{"formula": "thallium yttrium cobalt chloride (TlYCo2Cl8)", "sg": "R-3", "xc": "r²SCAN+U+rVV10", "shortest Co–Cl bond length [Å]": 2.20, "shortest Y–Cl bond length [Å]": 2.64, "shortest Tl–Cl bond length [Å]": 3.58}
{"formula": "K-Ag-Bi compound K5AgBi2", "sg": "R-3m", "xc": "r²SCAN+rVV10", "shortest Ag–Bi bond length [Å]": 2.73, "shortest K–Bi bond length [Å]": 3.53, "shortest K–Ag bond length [Å]": 3.62, "first-neighbor distance r(K–K) [Å]": 3.77}
{"formula": "cesium europium magnesium telluride (CsEuMgTe3)", "sg": "Cmcm", "xc": "r²SCAN+rVV10", "shortest Mg–Te bond length [Å]": 2.77, "shortest Eu–Te bond length [Å]": 3.18, "shortest Cs–Te bond length [Å]": 3.80}
{"formula": "Cs-Au-Sn compound Cs3AuSn4", "sg": "Pmmn", "xc": "DFT (r2SCAN)", "shortest Au–Sn bond length [Å]": 2.80, "shortest Cs–Au bond length [Å]": 3.75}
{"formula": "Ca-Ag-Al compound CaAg2Al", "sg": "R-3m", "xc": "DFT (r2SCAN)", "shortest Ag–Al bond length [Å]": 2.69, "shortest Ca–Ag bond length [Å]": 3.03}
{"formula": "Sc-Mn-Co compound Sc2Mn3Co", "sg": "C2/m", "xc": "DFT (r2SCAN)", "first-neighbor distance r(Mn–Mn) [Å]": 2.50, "shortest Mn–Co bond length [Å]": 2.54, "shortest Sc–Co bond length [Å]": 2.87}
{"formula": "Au-Ti-Al compound Au2TiAl", "sg": "Fm-3m", "xc": "DFT (r2SCAN)", "shortest Au–Al bond length [Å]": 2.78, "shortest Au–Ti bond length [Å]": 2.78}
{"formula": "TaAsTe", "sg": "Immm", "xc": "DFT (r2SCAN)", "first-neighbor distance r(As–As) [Å]": 2.68, "shortest Ta–As bond length [Å]": 2.70, "shortest Ta–Te bond length [Å]": 2.92}
{"formula": "NbF5", "sg": "C2/m", "xc": "r²SCAN+rVV10", "shortest Nb–F bond length [Å]": 1.83}
{"formula": "LaAu5Si2", "sg": "Immm", "xc": "DFT (r2SCAN)", "shortest Au–Si bond length [Å]": 2.40, "shortest La–Si bond length [Å]": 3.34}
{"formula": "Ba-Mg-Ag compound Ba3MgAg3", "sg": "C2/m", "xc": "DFT (r2SCAN)", "shortest Mg–Ag bond length [Å]": 2.86, "first-neighbor distance r(Ag–Ag) [Å]": 2.92, "shortest Ba–Ag bond length [Å]": 3.43}
{"formula": "Y-Pd-Pt compound Y2Pd3Pt3", "sg": "Pmmm", "xc": "DFT (r2SCAN)", "shortest Pd–Pt bond length [Å]": 2.88, "first-neighbor distance r(Pt–Pt) [Å]": 2.88, "shortest Y–Pd bond length [Å]": 2.88}
{"formula": "Ca-Y-Au compound CaY2Au", "sg": "Cmcm", "xc": "DFT (r2SCAN)", "shortest Y–Au bond length [Å]": 2.97, "shortest Ca–Au bond length [Å]": 3.12}
{"formula": "Pb6(Te2O6)(TeO3)2Br4", "sg": "C2/m", "xc": "DFT (r2SCAN)", "shortest Te–O bond length [Å]": 1.87, "shortest Pb–O bond length [Å]": 2.41, "shortest Pb–Br bond length [Å]": 3.35}
{"formula": "Sc-Fe-Al compound Sc2FeAl8", "sg": "P4/mmm", "xc": "DFT (r2SCAN)", "shortest Fe–Al bond length [Å]": 2.44, "first-neighbor distance r(Al–Al) [Å]": 2.62, "shortest Sc–Al bond length [Å]": 2.89}
{"formula": "C24H32Br2N4O6", "sg": "P-1", "xc": "r²SCAN+rVV10", "shortest C–Br bond length [Å]": 1.89}